CO on the GaN(0001) surface with three Cl atoms per four top-layer Ga, not dissociated, surface concentration 0.95E14 cm-2
functional: r2SCAN+rVV10
remark: distant slab atoms move, so it may depend on the cell's size; the slab has an unscreened polarization field
shortest adsorbate–surface C–Ga distance: 2.17 Å
largest C-O bond length change upon adsorption: -0.003 Å